Simulation summary

Compound & Space group & Case & Theory & Remark & Result \\
\hline
Zr2ZnSi & Amm2, orthorhombic & (010) face, 5.7 Å thick layer & r2SCAN & - & computed Eg 0.00 eV \\
RbLiH2BrCl3 & P1, triclinic & - & PET-MAD-S 1.6 (machine-learned potential) & - & B0 13 GPa \\
RhPd2Pt6 & Immm & - & v2-sregTM & - & near-Fermi-level density of states (DOS, window half-width ≈ 0.4 eV) 1.615 states/eV per atom \\
Zr2TiSe6 & P-31m, trigonal & two-dimensional crystal, 2 layers thick & rev-vdW-DF2 & - & ionization potential (IP) 5.57 eV \\
Ta2CN & P-3m1, trigonal & neutral Ta vacancy (next to 3 C and 3 N), 32-atom supercell & PBEsol & - & near-Fermi-level density of states (DOS, window half-width ≈ 0.4 eV) 0.434 states/eV per atom \\
Sc4AsSeS2 & Cmmm & - & r2SCAN & - & near-Fermi-level density of states (DOS, window half-width ≈ 0.4 eV) 0.488 states/eV per atom; alloy formation enthalpy from the Cmmm parent compounds Sc4AsSe3 and Sc4AsS3 9.648 meV/atom \\
Cr4BiSe8 & R-3m, rhombohedral & neutral Se vacancy (site 1 of 2), 26-atom supercell, referenced to the pure elements & r²SCAN+rVV10 & doubtful: it includes the strain energy of another functional's geometry & E_form 1.27 eV \\
fluorite americium dioxide & - & N at the O position, 1 out of 16 & HSE06 & doubtful: it includes the strain energy of another functional's geometry & substitution energy E_sub 3.85 eV \\
SnSi2Ge3 & C2/m & (100) surface, 17.2 Å film, hydrogen-capped & HSE06 & doubtful: it includes the strain energy of another functional's geometry & E_surf with the bulk solid and H2 molecules as reference states 0.459 J m-2 \\
CuPtF6 & R-3, rhombohedral & - & PBEsol+DMFT & - & largest persistent d-electron local moment in the paramagnet 0.950 μB; largest instantaneous d-electron local moment 0.985 μB \\
ordered Hf0.25Zr0.25Ti0.5O2 & P422, tetragonal & - & PET-OMAD-S (machine-learned potential) & doubtful: the cell and its end members may not have kept one structure & alloy formation enthalpy from the P4/nbm parent compounds HfTiO4 and ZrTiO4 0.170 meV/atom \\
Cu2O & Cmcm & (110) surface, 13.1 Å film & HSE06 & - & average nearest-neighbor distance ⟨dNN⟩ 1.843 angstrom; distance between the top and bottom atomic planes of the slab 11.06 angstrom; minimum atomic pair distance r_min 1.800 angstrom \\
HfTa2Ge2 & P4/mbm & - & MACE-MPA-0 (machine-learned potential) & - & elastic stiffness coefficient c44 116.3 GPa; Poisson's ratio from the Hill-averaged bulk and shear moduli 0.300; isotropic aggregate VP 4.702 km s⁻¹; polycrystalline shear wave velocity 2.513 km s⁻¹; elastic Debye temperature θD 323.5 K \\
2H-TaSe2 & P63/mmc & Nb substituting for Ta, 1 in 8 & r²SCAN+D3(BJ) & - & lattice constant a 3.453 angstrom; unit cell dimension c 12.97 angstrom; average nearest-neighbor distance at the 6-coordinate dopant site 2.599 angstrom; relative change in mean atomic volume 0.284 % \\
Hf2Zr4S3 & P-1 & - & r2SCAN & - & density ρ 7.557 g/cm³; average nearest-neighbor distance ⟨dNN⟩ 2.580 angstrom; lattice constant a 6.054 angstrom; lattice parameter b 6.054 angstrom; unit cell dimension c 6.653 angstrom; average bond length from Zr to its 3 closest atoms 2.591 angstrom \\
MgSn2Sb2 & Cmc2_1, orthorhombic & (100) face, 4.7 Å thick layer & PBEsol & - & ionization potential (IP) 4.28 eV \\